Computed values

the Cu Σ19(331) grain boundary co-doped with O in interstitial position 1 and S on the tight Cu site was studied in r2SCAN (on a learned potential's structure, mesh ang: 32), where its segregation energy per point defect equals -0.66 eV.